Calculated properties

crystal & space group & system & method & result \\
\hline
In3NAs2 & P3m1 & +3% [0001] uniaxial strain & PBEsol & ρ0λ along c 155.1 10⁻¹⁶ Ω m²; E_strain 6.922 meV/atom; σ_uniaxial (tensile > 0) 3.170 GPa \\
Cu3Al2 & I4/mmm & - & PBEsol & ρ0λ along c 11.87 10⁻¹⁶ Ω m² \\
Ba2SrCaCu & P4/mmm & - & r2SCAN & ρ0λ along c 31.53 10⁻¹⁶ Ω m² \\
LaGaAl3 & I4mm & - & r2SCAN & ρ0λ along c 10.45 10⁻¹⁶ Ω m² \\